Simulation summary

- Pd6CuAg2Zn3 [P-1]: PET-MAD-S 1.6 (machine-learned potential) volume 14.7 Å³/atom
- ScAl2Si [I4/mmm]: HISS+SOC (remark: without LO-TO splitting) highest zone-center phonon frequency 366 cm-1
- α-Si3N4 [P31c], +3% biaxial strain in the (11-20) plane: GGA-PBEsol energy relative to the unstrained cell 26.22 meV/atom, mean in-plane stress, positive in tension 12.97 GPa
- InAlB2N4 [Pm], -2.25% uniaxial strain along [001]: revPBE0 computed smallest direct gap 4.443 eV